[DFT (PBEsol)] orthorhombic ordered SnSe₀.₅S₀.₂₅Te₀.₂₅ in Cmmm, No. 65: frequency of the lowest Γ-point optical mode (negative values denote imaginary frequencies) = 24.55 cm^-1
[DFT (PBEsol)] tetragonal Al₆As₅Sb in P4̄m2, No. 115: frequency of the lowest Γ-point optical mode (negative values denote imaginary frequencies) = 53.21 cm^-1
[SCAN] tetragonal MgSe₄SiTl₂ in I4̄2m, No. 121, +2% biaxial strain parallel to (001), zero out-of-plane strain: calculated bandgap = 0.89 eV
[PET-OMat-S (machine-learned potential)] Ti2GaC in R3m (remark: without LO-TO splitting): maximum zone-center phonon frequency (no LO-TO splitting) = 642 cm^-1
[SevenNet-0 (machine-learned potential)] rhombohedral Bi₂PdPt₂ in R3̄m, No. 166: V/N = 22.1 Å³ per atom
[hybrid DFT (HSE06)] cubic AuCu₄Hf in F4̄3m, No. 216, +1% biaxial strain parallel to (001): V/N = 14.1 Å³ per atom
[vdW-DF2] BaCaMg in Imma: density of electronic states g(E) within roughly 0.2 eV on either side of the Fermi level = 1.249 states/eV per atom
[PET-OMat-S (machine-learned potential)] Zr2As in I4/mmm, on the lattice of Ti2As (remark: without LO-TO splitting): maximum zone-center phonon frequency (no LO-TO splitting) = 338 cm^-1